Computed values

## hexagonal SnTi2 (space group P63/mmc, #194)
r²SCAN results
lattice parameter along the a axis: 4.730 Å
lattice parameter c: 5.621 Å
theoretical density: 6.540 g/cm3
mean distance to the closest neighbouring atom: 2.757 Å
observed: a = 4.65 Å (hP6)

## rhombohedral I6Na2Pt (space group R-3, #148)
HSE06+D3(BJ) results
wavenumber of the lowest-lying optical phonon at the Brillouin zone centre (negative if imaginary): 38.12 cm⁻¹